Computed values

When PtGe2 [Pnnm] is calculated with DFT (PBEsol), the density of electronic states g(E) within roughly 0.2 eV on either side of the Fermi level is 0.365 states/eV per atom.